r2SCAN ΔSCF on r2SCAN+rVV10 geometries predicts that a surface Co atom (bonded to 9 Co, and to Zn of the adsorbate; level with the adsorbate-free surface's top heavy atom; one of 3 alike) beside the adsorbed product of the step ZnEt* → Zn* + Et* (earlier: ZnEt2 dissociates at its bond to Et) on bare Co(0001) surface (coverage 1.19 per nm²) (remark: its lab check passed, but had no case like this; the product may have lower forms; about the mean of a spin-split line) has a core-level Co 2p3/2 binding-energy shift (relative to the substrate's own line) of -0.05 eV, an initial-state part of the Co 2p3/2 shift (relative to the substrate's own line) of -0.11 eV and a final-state (screening) part of the Co 2p3/2 shift (relative to the substrate's own line) of 0.06 eV.